According to PBEsol on r2SCAN geometries, vacancy-assisted Zn migration in V₂AlC (P6₃/mmc, no. 194) (occupying the Al lattice site, associated with a missing Al atom) (remark: the same calculation in r2SCAN missed its lab check; diffusion in real samples may be far faster) has an activation energy of diffusion with equilibrium vacancies (against bulk Al) of 3.79 eV.

According to RPBE on r2SCAN geometries, vacancy-assisted Au migration in TaN (P6̄m2, no. 187) (N-substitutional, in a pair with V_N, rich limits at Δμ_i = 0 or zero vacancy formation energy, whichever is reached first, without other compounds) (remark: the same calculation in r2SCAN missed its lab check; may not be converged with the cell's size; diffusion in real samples may be far faster) has an activation energy of diffusion with equilibrium vacancies (Ta-rich) of 5.13 eV and an activation energy of diffusion with equilibrium vacancies (N-rich) of 7.02 eV.